Calculated properties

Calculations on trigonal Tl2GeAs2S6 (P-3) with r²SCAN+rVV10 shifted to the HSE06 gap yield a real part of the refractive index at 589 nm with the electric field perpendicular to c of 3.53 and a refractive index n_c at 589 nm of 3.04. With r²SCAN, we obtain for tetragonal TiFeCo2Ir2Ga2 (P-4m2) a Ti 3d orbital occupancy per atom of 2.9, a band center ε_3d − E_F of occupied Ti states of -2.93 eV, a Fe 3d orbital occupancy per atom of 6.5, a band center ε_3d − E_F of occupied Fe states of -3.79 eV, a Co 3d orbital occupancy per atom of 7.8 and a band center ε_3d − E_F of occupied Co states of -2.33 eV. With r²SCAN+U, we obtain for Ce4MgTi3O12 (P-1) a Ce 5d orbital occupancy per atom of 1.2, a band center ε_5d − E_VBM of occupied Ce states of -5.42 eV, a Ce 4f orbital occupancy per atom of 1.2, a band center ε_4f − E_VBM of occupied Ce states of -0.79 eV, a Ti 3d orbital occupancy per atom of 2.0 and a band center ε_3d − E_VBM of occupied Ti states of -4.48 eV. With r²SCAN, we obtain for Sc2AlB6 (P6/mmm) a nearest-neighbour spacing d(B–B) of 1.78 Å, a shortest Al–B bond length of 2.47 Å and a shortest Sc–B bond length of 2.48 Å. Calculations on tetragonal Ba2CuUO6 (I4/mmm) with r²SCAN yield a magnitude of the spin contribution to the copper magnetic moment in the presence of SOC of 0.64 μ_B. With r²SCAN+rVV10, we obtain for LiAsF6·3H2O (P63mc) a H 1s orbital occupancy per atom of 0.3, a band center ε_1s − E_VBM of occupied H states of -6.11 eV, an As 4s orbital occupancy per atom of 0.6, a band center ε_4s − E_VBM of occupied As states of -10.07 eV, an As 4p orbital occupancy per atom of 0.9 and a band center ε_4p − E_VBM of occupied As states of -6.25 eV. Calculations on Pb2TmSbO6 (C2/c) with r²SCAN yield a Pb 6s orbital occupancy per atom of 1.8, a band center ε_6s − E_VBM of occupied Pb states of -5.48 eV, a Pb 6p orbital occupancy per atom of 0.9, a band center ε_6p − E_VBM of occupied Pb states of -2.82 eV, a Tm 5d orbital occupancy per atom of 1.3 and a band center ε_5d − E_VBM of occupied Tm states of -3.53 eV. With HSE06, we obtain for Ta4Ni5Sn5 (I-4) a theoretical minimum direct band gap of 0.97 eV, a theoretical fundamental gap including spin–orbit effects of 0.61 eV and a theoretical minimum direct band gap with spin-orbit coupling of 0.94 eV.